Calculated properties

## paraelectric SbSI (Pnma), Te substituting for I, 1 in 8
LDA results
cell spin magnetic moment: 0.993 μ_B
maximum local spin moment: 0.575 μ_B

## MnO4Sn (P2/m, no. 10), neutral missing oxygen atom (VO) (3-fold site), 24-atom cell
GGA-PBEsol results
cell spin magnetic moment: 12 μ_B
maximum local spin moment: 2.469 μ_B